First-principles data

formula, symmetry, theory, ΔEf [eV/atom]
Co6Zn3SiGe2, #65, MACE-MPA-0 (machine-learned potential), -0.2